First-principles data

According to AM05, Ti4Mn3Rh [P4/mmm] (under uniaxial strain of -4.5% in the [110] direction, other dimensions fixed) has a density of states within about 0.2 eV of the Fermi level of 0.812 states/eV per atom.
According to MGGAC, CoNi2Cu5 [C2/m] has a density of states within about 0.2 eV of the Fermi level of 0.584 states/eV per atom, a spin polarisation near the Fermi level of -43.06 % and a largest spin moment on one atom of 1.931 μB.
According to HSE06, NiIn5 [P4/mmm] has a density of states within about 0.2 eV of the Fermi level of 0.414 states/eV per atom.
At the HSE06 level, Mg2ZnS2Te [P3m1] shows a density of states within about 0.2 eV of the Fermi level of 0.046 states/eV per atom.
At the PBEsol level, Ag2CuAsTe4 [I-4] shows a density of states within about 0.2 eV of the Fermi level of 0.337 states/eV per atom.
According to optB88-vdW, Sb2O2Se [Immm] has a density of states within about 0.2 eV of the Fermi level of 0.059 states/eV per atom.
At the AM05 level, CrIrPd6 [P4/mmm] (remark: doubtful) shows a density of states within about 0.2 eV of the Fermi level of 1.426 states/eV per atom, a spin polarisation near the Fermi level of 21.62 % and a largest spin moment on one atom of 2.875 μB.
At the PBEsol level, InGa2 [I4/mmm] (+1% uniaxial strain along [100]) (remark: doubtful: the k-mesh, or the interpolation on it, may be too coarse) shows a density of states within about 0.2 eV of the Fermi level of 0.375 states/eV per atom, a mean Fermi velocity of 11.85 10⁵ m/s, an energy relative to the unstrained cell of 0.292 meV/atom and a uniaxial stress, positive in tension of 0.629 GPa.
At the LDA level, ScIr2Co [P4/mmm] shows a density of states within about 0.2 eV of the Fermi level of 1.160 states/eV per atom, a mean Fermi velocity of 3.348 10⁵ m/s, a spin polarisation near the Fermi level of -10.07 % and a largest spin moment on one atom of 0.341 μB.
According to PBEsol, WAu2Ni2 [C2/m] has a density of states within about 0.2 eV of the Fermi level of 0.448 states/eV per atom.
At the LDA level, Rh shows a density of states within about 0.2 eV of the Fermi level of 1.323 states/eV per atom and a mean Fermi velocity of 6.080 10⁵ m/s.
According to PBEsol, MgNi2Zn3Si2 [P3m1] has a density of states within about 0.2 eV of the Fermi level of 0.317 states/eV per atom.
At the r2SCAN level, Ti4PtGa [I422] (+2.4% biaxial strain in the (110) plane) shows a density of states within about 0.2 eV of the Fermi level of 1.205 states/eV per atom, an energy relative to the unstrained cell of 5.658 meV/atom and a mean in-plane stress, positive in tension of 2.387 GPa.
At the vdW-DF2 level, Lu3O [R-3c] (with the lattice vectors of Y3O) shows a density of states within about 0.2 eV of the Fermi level of 1.033 states/eV per atom.
According to PBEsol, CeAg3Bi2 [P-3m1] (remark: doubtful) has a density of states within about 0.2 eV of the Fermi level of 1.728 states/eV per atom.
At the HSE06 level, A15 Mo3Si shows a density of states within about 0.2 eV of the Fermi level of 0.342 states/eV per atom.